[BLYP] PbMg3S4 (R3m, rhombohedral), at 1 GPa: conduction-band effective mass = 0.83 mₑ
[r²SCAN] MgZn3O4 (P3m1, trigonal), (0001) in-plane biaxial strain of +2%: conduction-band effective mass = 0.24 mₑ
[GGA-PBEsol] In2GaAlO6 (Cm, monoclinic), under +1.12% shear between [100] and [010] (remark: doubtful: the differences between the cells may be largely numerical noise or rounding): conduction-band effective mass = 0.25 mₑ
[GGA-PBEsol] rhombohedral perovskite AlBiO3: conduction-band effective mass = 0.40 mₑ
[GGA-PBEsol] K2LiVS4 (Fddd), -1% biaxial strain in the (001) plane: conduction-band effective mass = 1.58 mₑ
[GGA-PBE] BaCaTi2O6 (P4/mmm, tetragonal), (001) in-plane biaxial strain of +1.5%: conduction-band effective mass = 0.58 mₑ
[r²SCAN] Sc3AlO6 (R-3, rhombohedral), cell parameters taken from AlIn3O6: conduction-band effective mass = 2.95 mₑ
[GGA-PBEsol] NaLaTi2O6 (I-42m, tetragonal), under +3% shear between [110] and [001] (remark: doubtful): conduction-band effective mass = 0.79 mₑ
[DFT-LDA] hexagonal InGaO3 (P63/mmc), -4.5% biaxial strain in the (11-20) plane, other dimensions held: conduction-band effective mass = 0.25 mₑ
[WC] PbSiO3 (Pm-3m), -0.8% biaxial strain in the (111) plane: conduction-band effective mass = 0.29 mₑ
[DFT-LDA] Mo2SSe3 (Imm2, orthorhombic), (010) in-plane biaxial strain of +2%: conduction-band effective mass = 0.62 mₑ
[PBE+D3(BJ)] Hf3SnS8 (P-3m1, trigonal): conduction-band effective mass = 0.51 mₑ
[GGA-PBEsol] Sr3SnZr2O9 (Cmmm, orthorhombic), at 12 GPa: conduction-band effective mass = 0.81 mₑ
[vdW-DF-cx] tetragonal PbTiO3 (P4mm), -3.6% biaxial strain in the (110) plane: conduction-band effective mass = 0.75 mₑ
[rev-vdW-DF2] SbAlO3 (P4mm, tetragonal), at 0.5 GPa: conduction-band effective mass = 0.33 mₑ
[GGA-PBE] LiInPI (R3m): conduction-band effective mass = 0.42 mₑ
[DFT-LDA] YGaAl2N4 (C2/m, monoclinic): conduction-band effective mass = 0.43 mₑ
[DFT-LDA] AlB5As6 (P-6m2): conduction-band effective mass = 0.41 mₑ
[AM05] Zn2NCl (P3m1) (remark: doubtful: the gap is so narrow that the bands may be inverted): conduction-band effective mass = 0.08 mₑ
[WC] monoclinic HfO2 (P21/c): conduction-band effective mass = 1.25 mₑ
[optB88-vdW] WMoS4 (P-6m2): conduction-band effective mass = 0.57 mₑ
[TASK] WMoSe4 (P-6m2, hexagonal), (0001) in-plane biaxial strain of +1.6%: conduction-band effective mass = 0.73 mₑ
[GGA-PBEsol] Ga2Al3Sb5 (Imm2, orthorhombic): conduction-band effective mass = 0.05 mₑ
[WC] Zn2SeTe (P3m1): conduction-band effective mass = 0.06 mₑ
[r²SCAN] Na2Si2O5 (Ccc2, orthorhombic), +1% biaxial strain parallel to (001), zero out-of-plane strain: conduction-band effective mass = 0.52 mₑ
[GGA-PBE] Cd2SnSiO6 (R3, rhombohedral): conduction-band effective mass = 0.20 mₑ
[DFT-LDA] CaSnCl4 (P4/nmm): conduction-band effective mass = 0.60 mₑ
[GGA-PBE] RbAgI2 (P-3m1, trigonal), cell parameters taken from RbAgBr2: conduction-band effective mass = 0.23 mₑ
[DFT-LDA] KScTi2O6 (Fm-3m): conduction-band effective mass = 0.52 mₑ
[SCAN] Pb2GeSe3 (P-3m1, trigonal) (remark: doubtful: the gap is so narrow that the bands may be inverted): conduction-band effective mass = 0.10 mₑ
[GGA-PBEsol] NaBiZr2O6 (Pmm2, orthorhombic): conduction-band effective mass = 0.50 mₑ
[GGA-PBE] SnGeS2 (P4mm, tetragonal) (remark: doubtful: the gap is so narrow that the bands may be inverted): conduction-band effective mass = 0.30 mₑ